Simulation summary

Crystal  Space group  Case  Method  Remark  Result  experimental value
monoclinic NbTa4PtAl2  Pm  -  DFT (r2SCAN)  -  atomic volume 17 Å³ per atom  -
Co2PtNi3  P3m1  -  DFT (r2SCAN)  -  density of electronic states g(E) within roughly 0.2 eV on either side of the Fermi level 1.094 states/eV per atom; spin polarization near EF -74.58 %; maximum local spin moment 2.083 Bohr magnetons  -
C6H6N2OTe2  P21  -  rVV10  without LO-TO splitting  maximum zone-center phonon frequency (no LO-TO splitting) 3285 cm⁻¹  -
hexagonal MnCo7  P-6m2  -  MEAM (force field)  -  lowest Γ-point phonon frequency excluding acoustic modes (imaginary reported as negative) 137.8 cm⁻¹  -
tetragonal PdCuGa2  P4/mmm  -  mBEEF  -  formation enthalpy -0.4 eV atom⁻¹  -
tetragonal Pb3SnHf2O9  P4/mmm  under 1.5 GPa  DFT-PBEsol  doubtful  direction-averaged hole mass mh (harmonic mean) 1.662 m0  -
hexagonal InB2  P6/mmm  -  MGGAC  doubtful  refractive index n (λ = 589 nm) 0.413  -
rhombohedral Ga7N3As4  R3m  -  DFT (r2SCAN)  -  atomic volume 18 Å³ per atom  -
tetragonal Cr3Pt4Cu  P4/mmm  -  DFT-PBEsol  not the ground state  formation enthalpy -0.2 eV atom⁻¹  -
Fe4Co2PdNi  Amm2  -  PBEsol+DMFT  -  calculated band-gap energy 0.0 eV  -
cubic KVCl6  F-43m  -  DFT-PBEsol  -  calculated band-gap energy 0.7 eV  -
triclinic C5H4P2O3Se2  P-1  -  rVV10  doubtful: the cell isn't fully relaxed  calculated smallest direct gap 1.365 eV  -
tetragonal bismuth ferrite  -  uniaxially strained by -1.2% along [110]  PBEsol+DMFT  -  calculated band-gap energy 1.9 eV  -
tetragonal ordered Zr0.5Ti0.5Co  P4/mmm  33% unlike-species pairs, P4/mmm ordering  PET-OMat-S (machine-learned potential)  -  atomic volume 14 Å³ per atom  -
Zr3Pt4As4  I-42m  on the lattice of Zr3Pt4Sb4  DFT-PBEsol  doubtful: the gap is so narrow that the bands may be crossed or inverted  calculated smallest direct gap 0.139 eV  -
cubic UV2  Fd-3m  -  DFT-PBEsol  -  atomic volume 16 Å³ per atom  -
monoclinic BaIn4P2  C2/m  -  DFT-PBEsol  -  atomic volume 26 Å³ per atom  -
Pb2Ga2O5  Immm  -  DFT (r2SCAN)  -  effective mass of electrons 0.89 m0  -
ordered PbSe0.5Te0.5  -  2D sheet  DFT-PBEsol  -  calculated band-gap energy 0.9 eV  -
tetragonal La2Zn5Al3  P-4m2  under 4.5 GPa  DFT-PBEsol  -  atomic volume 18 Å³ per atom  -
rhombohedral Hf3Ru4Zn  R-3m  -  PET-OMat-S (machine-learned potential)  -  bulk elastic modulus 188 GPa  -
chalcopyrite silver gallium sulfide  -  -  DFT (r2SCAN)  -  Debye temperature ΘD from the average sound velocity 243.7 K  Debye temperature = 255 K (T → 0 K)
β-tin selenide  -  +2% strain along [001], no Poisson relaxation  HSE06@PBE  -  calculated band-gap energy 0.6 eV  unstrained SnSe (phase not stated): band gap = 0.9 eV (indirect, bulk)
monoclinic Ca2ZrSnO6  Pm  -  SevenNet-l3i5 (machine-learned potential)  without LO-TO splitting  maximum zone-center phonon frequency (no LO-TO splitting) 720 cm⁻¹  -